PbTlSeBr [R3m] was studied in DFT-LDA, where its electron effective mass equals 0.50 electron masses.

monoclinic MgAlGaSe$_4$ [P2, monoclinic] (2/2 superlattice) was studied in TM, where its electron effective mass equals 0.21 electron masses.

LiAuSe [Cmcm] was studied in r2SCAN meta-GGA, where its electron effective mass equals 0.41 electron masses.

tetragonal Bi$_2$TaVO$_8$ [I$\bar{4}$m2, tetragonal] (1/1 superlattice) was studied in r2SCAN meta-GGA (remark: doubtful), where its electron effective mass equals 2.24 electron masses.